Computed values

With DD-PBE0 on HSE06 geometries, we obtain for Sn-site Pd in rutile tin dioxide (charge -1, spin 1/2, about C2h symmetry, nucleus: Sn with 6 O at 2.00 to 2.08 Å, 3.19 Å from the atom with the most spin, mean of 2 alike) (remark: the isotropic part lacks core polarization) an a_iso(¹¹⁹Sn) of 91.4 MHz and an A_dip(¹¹⁹Sn) (A∥ = A_iso + 2A_dip) of -5.73 MHz.
Calculations on Sn on Hf's site next to interstitial O in monoclinic HfO2 (P21/c) (charge +1, spin 1/2, about C1 symmetry, nucleus: Sn with 7 O at 2.03 to 2.40 Å, part of the defect, 2.84 Å from the atom with the most spin) with r2SCAN on HSE06 geometries (remark: the isotropic part lacks core polarization) yield an a_iso(¹¹⁹Sn) of -20.4 MHz and an A_dip(¹¹⁹Sn) (A∥ = A_iso + 2A_dip) of -6.72 MHz.